compound, symmetry, system, functional, remark, result
HfTi2SiO8, "Imm2, No. 44", -, LAK, -, hole eff. mass (directional harmonic avg.) 1.892 mₑ
GeBi2S4, "R-3m, No. 166", "two-dimensional structure, 2 layers", r²SCAN+rVV10, doubtful, hole eff. mass (directional harmonic avg.) 0.965 mₑ
PbSbO2I, P21/m, -, AM05, -, hole eff. mass (directional harmonic avg.) 1.319 mₑ
Zn6Se4TeS, "C222, No. 21", -, DFT (LDA), -, hole eff. mass (directional harmonic avg.) 0.233 mₑ
Li3TaO4 (lithium orthotantalate), "I-43m, No. 217", -, hybrid DFT (HSE06), -, hole eff. mass (directional harmonic avg.) 1.977 mₑ
Sr4Mg2Bi3P, "Cm, No. 8", -, DFT (PBEsol), -, hole eff. mass (directional harmonic avg.) 0.188 mₑ; G_H 19.22 GPa; E_Hill 48.66 GPa; frequency of the highest optical mode at Γ in the computed cell 250.9 1/cm; ΔH_mix relative to Sr2MgBi2 (Cmc21) and Sr2MgP2 (Cmc21) 18.14 meV per atom; Voigt-Reuss-Hill Poisson ratio ν_VRH 0.266
TaOI2, "C2/m, No. 12", -, HISS, doubtful, hole eff. mass (directional harmonic avg.) 1.228 mₑ
Zn5SSe3Te, "R3m, No. 160", -, GAM, -, hole eff. mass (directional harmonic avg.) 0.314 mₑ
Sn2SiSe3S, "Cm, No. 8", -, DFT (r2SCAN), -, hole eff. mass (directional harmonic avg.) 0.230 mₑ
SnGe2SiSe7S, "P1, No. 1", -, DFT (PBEsol), -, hole eff. mass (directional harmonic avg.) 0.453 mₑ; G_H 10.94 GPa; E_Hill 27.23 GPa; frequency of the highest optical mode at Γ in the computed cell 501.5 1/cm; ΔH_mix relative to SnGe2SiSe8 (P2) and SnGe2SiS8 (P2) -2.273 meV per atom; Voigt-Reuss-Hill Poisson ratio ν_VRH 0.244
BSe (boron monoselenide), "P-3m1, No. 164", "two-dimensional structure, 3 layers", EV93, -, hole eff. mass (directional harmonic avg.) 4.773 mₑ
YScInN3, "Pmmn, No. 59", -, HISS, doubtful, hole eff. mass (directional harmonic avg.) 0.600 mₑ
LiAgAlGaS4, "I-4, No. 82", -, AK13, -, hole eff. mass (directional harmonic avg.) 2.303 mₑ
HgZn2S2Se, "P3m1, No. 156", -, DFT (PBEsol), -, hole eff. mass (directional harmonic avg.) 0.188 mₑ; G_H 24.43 GPa; E_Hill 65.28 GPa; C11 101.7 GPa; C12 47.31 GPa
Sr2AlBiO6, I4/m, -, EV93, doubtful, hole eff. mass (directional harmonic avg.) 1.306 mₑ
YHSe2, "P2_1/m, No. 11", -, HLE17, -, hole eff. mass (directional harmonic avg.) 0.752 mₑ